[optB88-vdW//rev-vdW-DF2] reaction Mo((CH3)3CN)2Cl2* + H* → Mo((CH3)3CN)2Cl* + HCl* on Mo(110) precovered with 11.4 H per nm², in-plane cell area 1.75 nm² (remark: the same calculation in rev-vdW-DF2 missed its lab check on clean surfaces' barriers; only an estimate, as no saddle converged): reaction barrier referenced to the separately adsorbed reactants = 2.73 eV
[RPBE//rev-vdW-DF2] reaction of adsorbed H2O with adsorbed oxygen to form 2 adsorbed OH on Ir(211) carrying 9.1 preadsorbed O atoms per nm², in-plane cell area 1.09 nm² (remark: the layer rearranges into a higher form than its reference, and a lower one may exist; the layer has a lower arrangement that the search missed; the search may have missed a lower arrangement of the layer): reaction barrier referenced to the separately adsorbed reactants = 0.47 eV, activation barrier for the back reaction starting from separately adsorbed products = 0.49 eV
[r2SCAN+rVV10//rev-vdW-DF2] reaction Zr(Cp)* + H* → Zr* + CpH* on Al-terminated D023-ZrAl3(110) (remark: the same calculation in rev-vdW-DF2 missed its lab check; a lower minimum lies just before the saddle; only an estimate, as no saddle converged): reaction barrier referenced to the separately adsorbed reactants = 3.84 eV
[optB88-vdW//rev-vdW-DF2] the reaction Rh(EtCp)(chd)* + O* → Rh(chd)* + cyclo[C(CH2CH3)CH(O)CHCHCH]* on Rh(100), chd: 1,3-cyclohexadiene (remark: the same calculation in rev-vdW-DF2 missed its lab check; the path may rise further; only an estimate, as no saddle converged): reaction barrier referenced to the separately adsorbed reactants = 0.50 eV
[optB88-vdW//rev-vdW-DF2] Hf(NH)I* + H* → Hf(NH)* + HI* on HfN(100) (Hf/N termination) (remark: the same calculation in rev-vdW-DF2 missed its lab check; freeing the products takes more than this barrier; probably too high; only an estimate, as no saddle converged; a reactant or product has no intact minimum): reaction barrier referenced to the separately adsorbed reactants = 3.35 eV
[r2SCAN+rVV10//rev-vdW-DF2] the reaction Ru(dmpd)2* + O* → Ru(CH3C(CH)CHC(CH2)CH3)(dmpd)* + OH* on Ru(0001) precovered with 7.5 O per nm², 1.59 nm² cell, dmpd: 2,4-dimethylpentadienyl (remark: the same calculation in rev-vdW-DF2 missed its lab check on clean surfaces' barriers): reaction barrier referenced to the separately adsorbed reactants = 0.91 eV
[RPBE//rev-vdW-DF2] reaction TiBr4* + SiI3* → TiBr3* + SiBrI3* on Si-terminated C49-TiSi2(021) (axes a < c < b) (remark: an adsorbed state has a lower form, perhaps behind a barrier; the surface itself rearranges; an adsorbate has partly split; close to its periodic image, so may depend on the cell's size; only an estimate, as no saddle converged; further bonds break past the saddle): reaction barrier referenced to the separately adsorbed reactants = 1.70 eV
[rev-vdW-DF2] the reaction RuF5* + AlH3* → AlH3F* + RuF4* on Al/Ru-terminated RuAl(110) (remark: this method missed its lab check; a lower minimum lies just before the saddle; the top lies below the separated reactants or products): reaction barrier referenced to the separately adsorbed reactants = -0.15 eV